Crystal & System & Theory & Remark & Result \\
\hline
reaction NH3* + O* → NH2* + OH* on Ru(0001) precovered with 7.9 O per nm² & slab cell with a surface area of 1.02 nm² & harmonic transition-state theory on r2SCAN+rVV10//rev-vdW-DF2 & the same calculation in rev-vdW-DF2 missed its lab check on clean surfaces' barriers; a lower minimum lies just before the saddle; no saddle was found on the path & common logarithm of the rate constant of the forward reaction in s⁻¹ per site, at 200 °C and unit coverages 2.4; common logarithm of the rate constant of the forward reaction in s⁻¹ per site, at 300 °C and unit coverages 4.6; common logarithm of the rate constant of the forward reaction in s⁻¹ per site, at 400 °C and unit coverages 6.2 \\
elementary step CH3N(CH)CH2* + O* → CH3N(C)CH2* + OH* on Mo(110) & - & harmonic transition-state theory on rev-vdW-DF2 & this method missed its lab check on barriers & common logarithm of the rate constant of the forward reaction in s⁻¹ per site, at 200 °C and unit coverages 1.5; common logarithm of the rate constant of the forward reaction in s⁻¹ per site, at 300 °C and unit coverages 3.5; common logarithm of the rate constant of the forward reaction in s⁻¹ per site, at 400 °C and unit coverages 4.9; log10 k_b (s⁻¹ per site, unit coverages) at 300 °C 10.3 \\